DFT results

Task: estimate the DD-r2SCANH with spin-orbit coupling result for Ba1 F20 Nb6 Sr2 (#15).
Answer: computed bandgap energy 3.56 eV